Computed values

r²SCAN+rVV10 predicts that the reaction O-H* + Ru(tmm)(CO)3 → O-Ru(CO)3(tmm·H)* (Ru(tmm)(CO)3 = tricarbonyl(trimethylenemethane)ruthenium) at a full inhibitor layer of (dimethylamino)trimethylsilane (bound by SiMe3(NMe2) + H* → SiC3H9* + C2H7N; 2.8 per nm²), less one molecule per cell, on amorphous SiO2 with 4.1 OH/nm² (1.45 nm² cell) (remark: one patch of a glass that a learned potential made; the slab has a lower form) has a TS bond length of the reacting H–C pair of 1.22 Å, a TS bond length of the reacting Ru–O pair of 3.10 Å, a TS bond length of the reacting O–H pair of 1.60 Å and a TS bond length of the reacting Ru–C pair of 2.54 Å.

r²SCAN+rVV10 predicts that the reaction O-H* + Ru(EtCp)2 → O-Ru(EtCp)* + EtCpH (Ru(EtCp)2 = bis(ethylcyclopentadienyl)ruthenium) at a full inhibitor layer of acetylacetone (enol) (bound by Hacac + OH* → C5H7O2* + H2O; 3.6 per nm²), less one molecule per cell, on amorphous Al2O3 with 7.2 OH per nm² (1.11 nm² cell) (remark: an unconfirmed saddle; one patch of a glass that a learned potential made; the slab has a lower form) has a TS bond length of the reacting H–C pair of 1.12 Å, a TS bond length of the reacting Ru–O pair of 2.90 Å, a TS bond length of the reacting O–H pair of 2.06 Å, a rTS(Ru–C), shortest of 5 reacting contacts of 2.18 Å and a longest of the 5 reacting Ru–C distances at the transition state of 2.38 Å.

r²SCAN+rVV10 gives the reaction N-H* + Ru(EtCp)2 → N-Ru(EtCp)* + EtCpH (Ru(EtCp)2 = bis(ethylcyclopentadienyl)ruthenium) at a full inhibitor layer of CF3COOH (bound by CF3COOH + NH2* → C2O2F3* + NH3; 3.4 per nm²), less one molecule per cell, on amorphous Si3N4 with 4.3 NH2 and 4.3 NH per nm² (1.16 nm² cell) (remark: one patch of a glass that a learned potential made; the slab has a lower form) a TS bond length of the reacting H–C pair of 1.33 Å, a TS bond length of the reacting Ru–N pair of 2.19 Å, a TS bond length of the reacting N–H pair of 1.34 Å, a rTS(Ru–C), shortest of 5 reacting contacts of 2.14 Å and a longest of the 5 reacting Ru–C distances at the transition state of 2.91 Å.

r²SCAN+rVV10 gives the reaction [C6H5N]H* + HfCp2Me2 → [C6H5N]Hf(C5H5)2Me* + CH4 (HfCp2Me2 = bis(cyclopentadienyl)dimethylhafnium) at a full inhibitor layer of aniline (bound by aniline + OH* → C6H6N* + H2O; 4.2 per nm²), less one molecule per cell, on amorphous HfO2 with 6.7 OH/nm² (1.19 nm² cell) (remark: one patch of a glass that a learned potential made) a TS bond length of the reacting H–C pair of 1.33 Å, a TS bond length of the reacting Hf–N pair of 2.53 Å, a TS bond length of the reacting N–H pair of 1.37 Å and a TS bond length of the reacting Hf–C pair of 2.57 Å.